Computed values

At the r2SCAN+rVV10 level, monoclinic TlSbP<sub>2</sub>S<sub>6</sub> (P2<sub>1</sub>) shows an average atomic basin volume of thallium from Bader analysis of 29.2 Å³, an average atomic basin volume of antimony from Bader analysis of 21.7 Å³, an average atomic basin volume of phosphorus from Bader analysis of 10.9 Å³ and an average atomic basin volume of sulfur from Bader analysis of 28.3 Å³.

According to r2SCAN meta-GGA, tetragonal Ti<sub>4</sub>NbIr<sub>5</sub> (P4/mmm) has an average atomic basin volume of titanium from Bader analysis of 8.8 Å³, an average atomic basin volume of niobium from Bader analysis of 13.4 Å³ and an average atomic basin volume of iridium from Bader analysis of 20.4 Å³.

At the r2SCAN meta-GGA level, monoclinic LaPd<sub>2</sub>Al<sub>8</sub> (C2/m) shows an average atomic basin volume of lanthanum from Bader analysis of 22.6 Å³, an average atomic basin volume of palladium from Bader analysis of 31.9 Å³ and an average atomic basin volume of aluminum from Bader analysis of 13.8 Å³.

At the r2SCAN meta-GGA level, MgZr3PdPt2In2 (Amm2) shows an average atomic basin volume of magnesium from Bader analysis of 5.8 Å³, an average atomic basin volume of zirconium from Bader analysis of 15.1 Å³, an average atomic basin volume of palladium from Bader analysis of 25.1 Å³, an average atomic basin volume of platinum from Bader analysis of 28.4 Å³ and an average atomic basin volume of indium from Bader analysis of 20.3 Å³.

According to r2SCAN meta-GGA, rhombohedral Ta<sub>3</sub>V<sub>8</sub>Ir (R3m) has an average atomic basin volume of tantalum from Bader analysis of 17.2 Å³, an average atomic basin volume of vanadium from Bader analysis of 12.4 Å³ and an average atomic basin volume of iridium from Bader analysis of 23.6 Å³.

According to r2SCAN meta-GGA, HfRhPdSn (F-43m) has an average atomic basin volume of hafnium from Bader analysis of 13.1 Å³, an average atomic basin volume of rhodium from Bader analysis of 19.6 Å³, an average atomic basin volume of palladium from Bader analysis of 18.2 Å³ and an average atomic basin volume of tin from Bader analysis of 18.0 Å³.

According to r2SCAN+rVV10, orthorhombic CsHI (Immm) has an average atomic basin volume of cesium from Bader analysis of 41.7 Å³, an average atomic basin volume of hydrogen from Bader analysis of 9.9 Å³ and an average atomic basin volume of iodine from Bader analysis of 62.9 Å³.

At the r2SCAN meta-GGA level, orthorhombic Ba<sub>3</sub>Sr<sub>3</sub>AuZn<sub>2</sub> (Imm2) shows an average atomic basin volume of barium from Bader analysis of 37.1 Å³, an average atomic basin volume of strontium from Bader analysis of 27.9 Å³, an average atomic basin volume of gold from Bader analysis of 57.2 Å³ and an average atomic basin volume of zinc from Bader analysis of 52.1 Å³.

According to r2SCAN meta-GGA, MoCrRuPt (Pmmm) has an average atomic basin volume of molybdenum from Bader analysis of 13.5 Å³, an average atomic basin volume of chromium from Bader analysis of 9.9 Å³, an average atomic basin volume of ruthenium from Bader analysis of 15.4 Å³ and an average atomic basin volume of platinum from Bader analysis of 18.2 Å³.

At the r2SCAN meta-GGA level, tetragonal HoFeSi (P4/nmm) shows an average atomic basin volume of holmium from Bader analysis of 17.2 Å³, an average atomic basin volume of iron from Bader analysis of 13.5 Å³ and an average atomic basin volume of silicon from Bader analysis of 23.4 Å³.

According to r2SCAN meta-GGA, monoclinic Ni<sub>4</sub>Ir<sub>3</sub>Zn (C2/m) has an average atomic basin volume of nickel from Bader analysis of 10.6 Å³, an average atomic basin volume of iridium from Bader analysis of 15.8 Å³ and an average atomic basin volume of zinc from Bader analysis of 9.9 Å³.

According to r2SCAN+U, monoclinic K<sub>4</sub>Fe<sub>4</sub>(PO<sub>4</sub>)<sub>5</sub> (Cc) has an average atomic basin volume of potassium from Bader analysis of 19.5 Å³, an average atomic basin volume of iron from Bader analysis of 9.3 Å³, an average atomic basin volume of phosphorus from Bader analysis of 2.8 Å³ and an average atomic basin volume of oxygen from Bader analysis of 16.1 Å³.